compound, symmetry, theory, result
NiSeO4·H2O, C2/c, r²SCAN+U, distance to the next valence band of its spin 0.14 eV
NaV3(SO4)2(OH)6, R-3m, r²SCAN+U, shear modulus 39.4 GPa; Young's modulus 97.4 GPa; Poisson ratio 0.24; density 3.03 g/cm³; hydrostatic bulk modulus 56.3 GPa; universal anisotropy index 0.70
LaNiGe3, Cmmm, r²SCAN, "electrons per atom (filled shells, La 5d) 2.3; band centre from the Fermi level (filled shells, La 5d) -2.74 eV; electrons per atom (filled shells, La 4f) 0.2; band centre from the Fermi level (filled shells, La 4f) -1.91 eV; electrons per atom (filled shells, Ni 3d) 8.9; band centre from the Fermi level (filled shells, Ni 3d) -2.21 eV"
Sr3ZnNiO6, R-3c, r²SCAN+U, quadrupole coupling size (Zn) 14.5 MHz; highest NQR line (Zn) 4.34 MHz; field gradient Vzz (Ni) 1.21 ×10²¹ V/m²; field gradient's asymmetry (Ni) 0.00; quadrupole coupling size (Ni) 4.76 MHz; highest NQR line (Ni) 2.38 MHz
Nb2PdAl3, P6_3/mmc, r²SCAN, mean interband ε2 from 800 to 2500 nm 45
LaNiAl, P2_1/c, r²SCAN, interband ε2 (0.5 eV) 59; interband ε2 (0.75 eV) 43; interband ε2 (1 eV) 37; interband ε2 (1.25 eV) 27; interband ε2 (1.5 eV) 21; interband ε2 (2 eV) 20
Ti4Nb5In2, C2/m, r²SCAN, nearest neighbours (Ti–Nb) 2.70 Å; nearest neighbours (Nb–Nb) 2.75 Å; nearest neighbours (Ti–In) 2.93 Å
KUO3, Pm-3m, r²SCAN+U, nearest neighbours (U–O) 2.15 Å; nearest neighbours (K–O) 3.05 Å
Ca2(CN2)F2, P-3m1, r²SCAN, field gradient Vzz (Ca) 1.61 ×10²¹ V/m²; field gradient's asymmetry (Ca) 0.00; quadrupole coupling size (Ca) 1.59 MHz; highest NQR line (Ca) 0.341 MHz; field gradient Vzz (C) -4.26 ×10²¹ V/m²; field gradient's asymmetry (C) 0.00
TaVPt6, P4/mmm, r²SCAN, unscreened plasma energy of free electrons 2.65 eV; least unscreened plasma energy over polarisations 2.48 eV; sunlight absorbed by an opaque piece 41 %; daylight through a 10 nm film 12 %; width of hyperbolic range 0.00 eV; mean interband ε2 from 800 to 2500 nm 36
TlY(SeO4)2, C2/m, r²SCAN, nearest neighbours (Se–O) 1.61 Å; nearest neighbours (Y–O) 2.21 Å; nearest neighbours (Tl–O) 2.96 Å
AlSCl, C2/m, r²SCAN+rVV10, calculated band gap 4.3 eV